{"formula": "elementary step AlHI* → AlH* + I* at the Al/Ir-terminated (110) surface of IrAl", "xc": "harmonic transition-state theory on r2SCAN+rVV10//rev-vdW-DF2", "remark": "the same calculation in rev-vdW-DF2 missed its lab check on barriers; a bond is so stretched that an adsorbate may be little more than its pieces; the barrier may be far too high, as the path may not begin at the reactant's lowest pose; DFT didn't follow the whole path; the saddle is mainly another motion than the bond's breaking", "decadic logarithm of the forward rate coefficient in s⁻¹ at 200 °C": 2.7, "decadic logarithm of the forward rate coefficient in s⁻¹ at 300 °C": 4.4, "decadic logarithm of the forward rate coefficient in s⁻¹ at 400 °C": 5.6}
{"formula": "reaction Al(CH3CH(CH2)CH3)3* → Al(CH3CH(CH2)CH3)2* + CH3CH(CH2)CH3* on Al-terminated θ-CuAl2(001) precovered with 21.9 Cu per nm²", "case": "surface cell area 1.83 nm²", "xc": "harmonic transition-state theory on rev-vdW-DF2", "remark": "this method missed its lab check on clean surfaces' barriers; the layer has a lower arrangement that the search missed; the layer is metastable; may be too fast, as any rise to the separated fragments isn't counted", "decadic logarithm of the forward rate coefficient in s⁻¹ at 200 °C": 10.8, "decadic logarithm of the forward rate coefficient in s⁻¹ at 300 °C": 11.2, "decadic logarithm of the forward rate coefficient in s⁻¹ at 400 °C": 11.5, "log10 of the probability of reaction per surface impingement from the gas at 300 °C": 0.0}
{"formula": "Mo(C2H5)F3(ads) → MoF3(ads) + C2H5(ads) on Mo(110)", "xc": "harmonic transition-state theory on RPBE//rev-vdW-DF2", "decadic logarithm of the forward rate coefficient in s⁻¹ at 200 °C": 8.5, "decadic logarithm of the forward rate coefficient in s⁻¹ at 300 °C": 9.3, "decadic logarithm of the forward rate coefficient in s⁻¹ at 400 °C": 9.9, "common logarithm of the rate constant of the back reaction in s⁻¹ per site, at 300 °C and unit coverages": 6.4}
{"formula": "*Rh(PF3) → *Rh + *PF3 on Rh(111)", "xc": "harmonic transition-state theory on rev-vdW-DF2", "remark": "this method missed its lab check on barriers", "decadic logarithm of the forward rate coefficient in s⁻¹ at 200 °C": 10.9, "decadic logarithm of the forward rate coefficient in s⁻¹ at 300 °C": 11.2, "decadic logarithm of the forward rate coefficient in s⁻¹ at 400 °C": 11.3, "common logarithm of the rate constant of the back reaction in s⁻¹ per site, at 300 °C and unit coverages": 10.6}
{"formula": "elementary step Ti(HCl)(NH2)Cl* → Ti(NH2)Cl* + HCl* on TiN(100) with mixed N/Ti termination", "xc": "harmonic transition-state theory on rev-vdW-DF2", "remark": "this method missed its lab check on barriers; freeing the products takes more than this barrier; a reactant or product has no intact minimum; further bonds break past the saddle", "decadic logarithm of the forward rate coefficient in s⁻¹ at 200 °C": 12.2, "decadic logarithm of the forward rate coefficient in s⁻¹ at 300 °C": 12.3, "decadic logarithm of the forward rate coefficient in s⁻¹ at 400 °C": 12.3}
{"formula": "the reaction NH2* + O* → NH* + OH* on Al-terminated γ-TiAl(110)", "xc": "harmonic transition-state theory on optB88-vdW//rev-vdW-DF2", "remark": "the same calculation in rev-vdW-DF2 missed its lab check on barriers; the saddle has no imaginary mode on a rigid slab; a lower minimum lies just before the saddle", "log10 k_fwd (s⁻¹ per site, unit coverages) at 200 °C": 2.5, "log10 k_fwd (s⁻¹ per site, unit coverages) at 300 °C": 4.2, "log10 k_fwd (s⁻¹ per site, unit coverages) at 400 °C": 5.5}
{"formula": "Langmuir–Hinshelwood step cyclo[C(C(CH2)(CH3))CH(O)CHC(CH2)CHCH](a) + O(a) → cyclo[C(C(CH2)2)CH(O)CHC(CH2)CHCH](a) + OH(a) over Ru(0001)", "xc": "harmonic transition-state theory on RPBE//rev-vdW-DF2", "log10 k_fwd (s⁻¹ per site, unit coverages) at 200 °C": 1.8, "log10 k_fwd (s⁻¹ per site, unit coverages) at 300 °C": 3.7, "log10 k_fwd (s⁻¹ per site, unit coverages) at 400 °C": 5.1, "common logarithm of the rate constant of the back reaction in s⁻¹ per site, at 300 °C and unit coverages": 4.5}
{"formula": "the reaction Si2H6* → 2 SiH3* on Si-terminated C49-TiSi2(021) (axes a < c < b)", "xc": "harmonic transition-state theory on rev-vdW-DF2", "remark": "this method missed its lab check on barriers; the path may rise further; only an estimate, as no saddle converged; further bonds break past the saddle", "decadic logarithm of the forward rate coefficient in s⁻¹ at 200 °C": 10.5, "decadic logarithm of the forward rate coefficient in s⁻¹ at 300 °C": 10.8, "decadic logarithm of the forward rate coefficient in s⁻¹ at 400 °C": 11.1, "common logarithm of the rate constant of the back reaction in s⁻¹ per site, at 300 °C and unit coverages": -2.1, "log10 of the probability of reaction per surface impingement from the gas at 300 °C": -2.0}